Computed values

Lu₄FeMg₃ (P4/mmm) by HSE06 -> formation energy 0.05 eV/atom
CdCN2 (R-3m), -2.4% biaxial strain in the (0001) plane, other dimensions held by ωB97X -> calculated smallest direct gap 8.561 eV
NiAgPd₂In₂ (P3m1), +2% equibiaxial strain in (11-20), other strain components zero by HSE06 -> density of states within about 0.2 eV of the Fermi level 0.339 states/eV per atom, energy relative to the unstrained cell 10.33 meV/atom, mean in-plane stress, positive in tension 4.832 GPa
Y₃PtAg₂ (P4/mmm) by MACE-MPA-0 (machine-learned potential) -> lowest optical phonon at the zone centre (negative if imaginary) 49.25 cm⁻¹